La16Si23CO72 [Cm] | HSE06 | bandgap calculated with spin–orbit coupling (SOC) 5.78 eV